Simulation summary

CaHI(001) on NbFeSb(110) by r²SCAN+rVV10 -> work of separation W$_{sep}$ 0.59 J/m^2, shortest distance across the interface 2.70 angstrom, potential step due to the interface dipole -0.60 eV
Zr$_{2}$Si on top of GaN(10$\bar{1}$0) by r2SCAN -> interfacial energy per unit area (γ$_{int}$) 0.25 J/m^2
Hf$_{3}$Ge$_{2}$ on top of AlP(001) by r²SCAN with HSE06 band edges (remark: this method failed its lab check) -> barrier height Φ$_{Bn}$ 0.50 eV, barrier height Φ$_{Bp}$ 1.76 eV
Pt(100)/AlGaN$_{2}$(010) [wurtzite (10-10)] contact by r²SCAN+rVV10 with HSE06 band edges (remark: this method failed a lab check: a barrier's change between two metals on one substrate) -> barrier height Φ$_{Bn}$ 2.65 eV, barrier height Φ$_{Bp}$ 1.74 eV
monolayer PdS2 on Cu(100) by r²SCAN+rVV10 with HSE06 band edges (remark: this method failed a lab check: a barrier's change between two contacts, against spectra) -> barrier height Φ$_{Bn}$ 0.53 eV, barrier height Φ$_{Bp}$ 1.707 eV
Fm-3m TiC(100) on P63mc CuI(10-10) by r²SCAN+rVV10 (remark: this method failed a lab check: work of separation) -> work of separation W$_{sep}$ 0.67 J/m^2
IrTi on amorphous Al2O3 by r2SCAN (remark: a learned potential made the glass; this method failed a lab check: effective work function on HfO₂) -> effective work function 4.021 eV
W(110) coating on rock salt-type ZrC(110) by r²SCAN+rVV10 -> interfacial distance 1.65 angstrom
Na(110) on MoB(112) (α-MoB structure) by r²SCAN+rVV10 -> work of separation W$_{sep}$ 1.39 J/m^2, adhesion energy W$_{ad}$ (capped at twice the metal's surface energy) 0.53 J/m^2, Young contact angle θ$_{Y}$ 0 deg, interfacial distance 2.27 angstrom
P-4m2 AlInAs2(100) [zincblende (110)] on Pnma SrGd2O4(001) by r²SCAN+rVV10 with HSE06 band edges (remark: 4f levels left out) -> E$_{v}$(AlInAs$_{2}$) - E$_{v}$(SrGd$_{2}$O$_{4}$) 2.49 eV, E$_{c}$(AlInAs$_{2}$) - E$_{c}$(SrGd$_{2}$O$_{4}$) -1.20 eV
Hf(0001) on InAs(111)A by r²SCAN+rVV10 -> shortest distance across the interface 2.56 angstrom
vertical W$_{0.5}$Mo$_{0.5}$S$_{2}$/HfS$_{2}$ heterostructure of monolayers by r²SCAN+rVV10 with HSE06 band edges -> E$_{c}$(W0.5Mo0.5S2) - E$_{c}$(HfS2) 0.842 eV